Compound & Symmetry & System & Theory & Remark & Result \\
\hline
YBi3C6N12 & R3 & - & PBEsol & - & effective mass of electrons 0.81 m_e \\
Au$_{2}$Mn$_{2}$NNi$_{4}$ & I4/mmm, #139 & - & OFR2 & not the ground state & net magnetization 0.9 μB per atom \\
As$_{4}$IrNi$_{3}$Y$_{2}$ & P-4m2, #115 & neutral interstitial Ir, 30-atom simulation cell, with respect to the elemental phases & PBEsol & doubtful: a label or description may not fit the structure that was computed & formation energy E$_{f}$ 2.2 eV \\
Fe2Ge & - & (10-10) film, about 11 Å thick, with Ni for the outermost Fe & HSE06 & - & density of states N(E) averaged over approximately E$_{F}$ ± 0.2 eV 0.304 states/eV per atom; spin polarisation in the vicinity of the Fermi level 12.96 %; highest spin moment of any atom 3.117 Bohr magnetons \\
KO$_{8}$P$_{2}$Sb & R-3, #148 & As-for-O substitution (4-fold site), sublattice concentration 1/32 & r2SCAN & - & substitution energy E$_{sub}$ 6.0 eV \\
GeNi$_{2}$Pd$_{2}$Ru$_{4}$Si$_{7}$ & Cm, #8 & - & r2SCAN & - & density 7.676 g/cm³; mean nearest-neighbour distance 2.386 angstrom; lattice parameter a 11.13 angstrom; b-axis lattice constant 6.149 angstrom; lattice parameter c 8.441 angstrom; lattice angle β of the conventional cell 131.2 ° \\
C14 TiZn2 & P63/mmc & Ga substituting for Zn (12-fold site), 1 in 24 & PBEsol & - & density of states N(E) averaged over approximately E$_{F}$ ± 0.4 eV 0.731 states/eV per atom; spin polarisation in the vicinity of the Fermi level -16.24 %; highest spin moment of any atom 0.908 Bohr magnetons \\
Bi1 Cs1 I6 In1 Rb1 & F$\bar{4}$3m, No. 216 & - & LDA & doubtful: the cell and its end members may not have kept one structure & enthalpy of mixing ΔH$_{mix}$ from the Fm-3m end members Cs$_{2}$InBiI$_{6}$ and Rb$_{2}$InBiI$_{6}$ 0.008 meV/atom \\